Computed values

Crystal; System; Method; Remark; DOS at the Fermi level in cation layer 7 [per eV per cation]; DOS at the Fermi level in cation layer 8 [per eV per cation]
w-Al0.86B0.14N(0001) capacitor (Pt(111) electrodes, shorted, V = 0); single-domain ordered alloy film of 8 cation planes, less abundant cation in zigzag chains, atomically sharp contacts to fcc platinum strained to the film, first plane at the interface P points away from; r2SCAN+rVV10; "not checked against measurements; an electrode reconstructed"; 0.0031; 0.0078
a shorted capacitor of polar (Pca21) ZrO2 (001) between Mo(110) electrodes; 8 cation planes thick, bcc Mo strained to fit the film, abrupt single-domain model, polarization counted from cubic fluorite, polarized from bottom to top, with one O moved from the film's outermost layer into the electrode at the bottom interface, one per 80 Å², neutral cell, planes counted from the interface that the polarization points away from; r2SCAN+rVV10; not checked against measurements; 0.0081; 0.16
RuAl(110)/Pca2_1-Hf0.5Zr0.5O2(001)/RuAl(110) heterostructure under short-circuit boundary conditions; 8 cation planes thick, ordered alloy, CsCl-type RuAl strained to fit the film, abrupt single-domain model, polarization counted from cubic fluorite, with 1/2 N added for each outermost cation at its top interface, polarized away from the top interface, planes counted from the interface that the polarization points away from; r2SCAN+rVV10; not checked against measurements; 0.0045; 0.092
w-Al0.67Sc0.33N(0001) capacitor (W(110) electrodes, shorted, V = 0); 8 cation planes thick, ordered alloy with zigzag chains of the rarer cation, bcc W strained to fit the film, abrupt single-domain model, with 1 N added for each outermost cation at its top interface, polarized toward the top interface, planes counted from the interface that the polarization points away from; r2SCAN+rVV10; not checked against measurements; 0.0020; 0.016